Simulation summary

According to r²SCAN+rVV10, H2O2 adsorbed on hydroxylated β-Ga2O3(010), with 5.8 terminal OH and 5.8 bridging OH per nm² (coverage 0.73 per nm², intact) has a shortest bond from adsorbate O to surface Ga of 2.25 Å, a shortest hydrogen bond (O-H···O, from the adsorbate's H to the acceptor) of 1.73 Å, a largest change in O-H bond length on adsorption of 0.032 Å and a largest change in O-O bond length on adsorption of 0.008 Å.